Computed values

1. α-cristobalite SiO2(101) with 4.9 single silanols per nm², reaction O-B(OiPr)2* + H2O → O-B(OH)(OiPr)* + iPrOH (co-reactant's ligand exchange; following O-H* + B(OiPr)3 → O-B(OiPr)2* + iPrOH; the grafted B is bonded to one O of the surface), 1.63 nm² cell: r2SCAN+rVV10 ZPE(TS) − ZPE(adsorbed reactants) -0.11 eV, zero-point correction to ETS − E(separated reactants) 0.02 eV, vibrational zero-point contribution to the adsorption energy ΔE_ads in the pre-reaction complex 0.13 eV, ΔE_ZPE of reaction, separated products minus separated reactants 0.07 eV
2. bare AlN(10-10), ordered monolayer of the phosphonic acid C11H25O3P (R-PO(OH)2 → RPO3H* + H*, R = undecyl, H* on a surface anion): r2SCAN+rVV10 on rev-vdW-DF2 geometries (remark: not checked against measurements; a small difference, which magnifies errors; at one density or more, protons moved, so the layer isn't quite the equation's product; at one density or more, the molecules pull a cation off the surface, and may etch it) reaction energy per additional molecule as coverage goes from 3.24 to 4.32 nm⁻² (negative if favourable) -4.2 eV
3. gas-phase oxidative addition WCp2 + PH3 → WH(PH2)Cp2: r2SCAN-D4//ωB97X-D3(BJ) (remark: the same calculation in ωB97M-V missed its lab check on transition metals' reaction enthalpies; strong spin-orbit coupling is left out) enthalpy of reaction at 298 K -165.7 kJ mol⁻¹
4. [La(C₆H₅O₇)(OH)(H₂O)₅]⁻ dissolved in water, square antiprismatic, singlet, ligand bound by 2 carboxyl O, protonated at alcohol O; ligand, in any protonation state: citrate: ωB97M-V/SMD//B3LYP-D4 with no outer waters HOMO level -9.534 eV, lowest unoccupied MO energy (orbital may be spatially diffuse) 0.514 eV, implicit solvation energy -447.7 kJ mol⁻¹, dipole moment in the center-of-mass frame 19.87 D
5. RuAl in Pm-3m, Cd migration by the vacancy mechanism, on Al's site, paired with a vacancy of Al: PBEsol on r2SCAN geometries (remark: not checked against measurements; a structure wasn't relaxed in its final electronic state; the vacancy wasn't relaxed in its final electronic state; in the lowest pair an atom of Ru has filled the Al vacancy and left its own site empty) binding energy of the solute–vacancy pair (positive values mean binding) 0.56 eV
6. Sr and Ti co-doped wurtzite AlN (4.17% and 4.17% of cation sites, respectively), stress-free, one quasi-random Al44Sr2Ti2N48 cell, uniform polarization reversal through the layered hexagonal structure: r²SCAN (remark: not checked against measurements) energy barrier to polarisation reversal, ΔEb 248.9 meV per formula unit, E_reversed − E_initial (dopants fixed in place) 8.4 meV per formula unit, half of the polarisation reversal 2P_s along the c-axis 130.3 μC/cm2
7. unpassivated β-Ga₂O₃ (010) surface, etch step SF4(g) → F (on 2 Ga) + SF3 (on 1 O) (SF4 breaking its S-F bond), 1.37 nm² cell: HSE06-D3(BJ)//r2SCAN+rVV10 (remark: not checked against measurements; the surface is metastable, as it has a lower form) reaction energy from separated reactants to product -2.13 eV
8. molybdenum in Im-3m, ordered W-for-Mo substitution (1 per 16 Mo sites), neutral Mo15W cell of symmetry Pm-3m, in tension along [100], other stresses relaxed: GGA-PBEsol (remark: not checked against measurements; earlier instabilities weren't tested; too small to tell from the k-mesh's error) relative change in theoretical tensile strength σth vs. the pure host -0.2 %
9. adsorbed Sn atom (Sn_ad) on free-standing monolayer 1T-PtSe₂: HSE (remark: such sites, shapes and spins missed their lab check) net spin polarization N_↑ − N_↓ in the -1 charge state 1 μ_B, distance from Sn to the nearest Se atom, charge state q = -1 2.63 angstrom, Δz of Sn above the outermost atomic plane (q = -1) 1.40 angstrom, net Bader charge of Sn in the -1 charge state 0.67 e
10. monoclinic zirconia in P2₁/c, complex formed by a C dopant on an O site and a Sc dopant on a Zr site, in its lowest form at each charge: r²SCAN (remark: the pair may not be bound; its two charges lie on unlike sites or axes; not checked against measurements) charge-state transition level (1+/3-) referenced to the VBM 2.58 eV, d(ET − EV)/dp, +1/-3 level 14 meV/GPa, pressure coefficient of the depth of the (+1/-3) charge transition level below the conduction band edge -13 meV/GPa
11. In-Ga-Zn oxide (amorphous, 2:3:1 metal atomic ratio), Zn atom (bonded to 5 O; 2.63 Å from the defect) at interstitial H (charge -1; as H on metal; nearest metals In at 1.8 Å, Ga at 1.9 Å, In at 2.5 Å, Zn at 2.6 Å and In at 3.2 Å): r²SCAN (remark: not checked against measurements; a learned potential made the glass; usually not the lowest form at this charge; without the cell's charged background, about 0.2 eV higher per unit of positive charge; with the core hole its sign may differ) initial-state Zn 1s core-level shift (CLS) from the mean Zn binding energy in the defect-free film 0.01 eV, change in the atom's initial-state Zn 1s binding energy on introducing the defect -0.14 eV
12. AlSb in F-43m, vanadium (V, which isn't a vacancy) on Al's site: r2SCAN+rVV10 Q_Bader(V), q = 0 1.05 e, Q_Bader(V), q = -1 0.96 e
13. P adsorbed on a freestanding phosphorene monolayer: r2SCAN+rVV10 + spin-orbit coupling (remark: such values missed their lab check) charge-state transition level (0/1-) under the CBM 0.03 eV
14. HCOOH* → HCOO* + H* on Ru(0001) precovered with 1.3 dmpd nm⁻², 1.59 nm² cell, dmpd: 2,4-dimethylpentadienyl: r2SCAN+rVV10//rev-vdW-DF2 (remark: the same calculation in rev-vdW-DF2 missed its lab check on clean surfaces' barriers; the clean surface's cell may differ in width) ETS(covered) − ETS(clean), both relative to the gas phase -0.07 eV
15. bare GaAs(110), C atom (bonded to 2 F and C, and to Ga of the surface) of intact adsorbed hexafluorobutadiene, coverage 0.74 per nm²: r2SCAN on r2SCAN+rVV10 geometries initial-state Bader charge of C (no core hole) 0.89 e, C Bader charge (core-hole state, incl. hole charge) 0.18 e, adsorbate Bader electron gain in the core-hole state (overstates charge transfer) 0.43
16. ferroelectric LiTaO3 in R3c, interstitial Co: r2SCAN with HSE06 band edges (remark: a lower state may be missing) ZPL for capture of a valence-band hole (initial charge state +1) 3.49 eV, relaxation energy E_rel (hole capture, initial charge +1) 1.00 eV, average vibrational quantum for hole capture by a center of charge +1 64 meV, lower limit of the Huang-Rhys parameter for hole capture at q = +1 15.6, classical barrier ΔEb for non-radiative hole capture in the +1 charge state 1.56 eV, luminescence band width at room temperature for capture of a hole by the defect with charge +1 0.65 eV